Calculations on Ti4O5 in I4/m, tetragonal (under biaxial strain of +2% in the (001) plane, other dimensions fixed) with r2SCAN meta-GGA yield a mean distance to the nearest neighbour of 2.055 Å, a shortest distance from Ti to its first shell of neighbours of 2.031 Å and a longest distance from Ti to its first shell of neighbours of 2.160 Å.

Calculations on Sn5Se6 in R-3m, rhombohedral (-1% (0001) biaxial strain) with r²SCAN+rVV10 yield a lattice constant a of 4.067 Å, a lattice constant c of 60.89 Å, a density of 6.097 g/cm³, a mean distance to the nearest neighbour of 2.829 Å, a shortest distance from Sn to its first shell of neighbours of 2.758 Å and a longest distance from Sn to its first shell of neighbours of 3.154 Å.

Calculations on Sc5Sb in Cmmm, orthorhombic (under an applied pressure of 0.5 GPa) with r2SCAN meta-GGA yield a lattice constant a of 4.439 Å, a lattice constant b of 14.09 Å, a lattice constant c of 4.478 Å, a density of 4.110 g/cm³ and a mean distance to the nearest neighbour of 3.144 Å.

Calculations on WSSe in P3m1, trigonal (P3m1 ordering, 33% unlike pairs) with rev-vdW-DF2 yield a formation energy of -0.7 eV per atom.

Calculations on Cd3In in Pm-3m (+2.4% biaxial strain in the (001) plane, other dimensions held) with r2SCAN meta-GGA (remark: without LO-TO splitting) yield a highest zone-center phonon frequency of 106 cm⁻¹.

With r2SCAN meta-GGA, we obtain for Cu2GaAlTe2Se2 in C2 a mean electron effective mass of 0.12 electron masses.

With DFT (PBEsol), we obtain for Hf4Si2CO in P-3m1, trigonal a volume of 15 Å³ per atom.

Calculations on RbGaTe2 in Ama2, orthorhombic with DFT (PBEsol) yield a volume of 42 Å³ per atom.

Calculations on La2PbI2 in R-3m, rhombohedral (-1% (001) biaxial strain) with DFT-LDA yield an onset of strong absorption (10 per μm) of 0.513 eV, a reflectance at 589 nm of 28.15 %, a refractive index at 589 nm of 2.504, an extinction coefficient at 589 nm of 1.289, a refractive index at 193 nm of 1.139 and an extinction coefficient at 193 nm of 1.857.

With HSE06 hybrid DFT, we obtain for In2Ga3P5 in Cm, monoclinic ([010] axis strained uniaxially by +1.2%) a lattice constant a of 13.17 Å, a lattice constant b of 4.022 Å, a lattice constant c of 9.753 Å, a density of 4.385 g/cm³, a mean distance to the nearest neighbour of 2.404 Å and a shortest distance from P to its first shell of neighbours of 2.359 Å.

Calculations on L12 FePd3 in Pm-3m, cubic ([110] axis strained uniaxially by -1.6%) with HISS (remark: doubtful: the cells may be in different spin or electronic states, so their differences needn't come from the stated change) yield a volume of 15 Å³ per atom.

Calculations on TiMo2NbTe8 in Pmm2, orthorhombic with BEEF-vdW (remark: doubtful: it includes the strain energy of another functional's geometry) yield a formation energy of -0.3 eV per atom.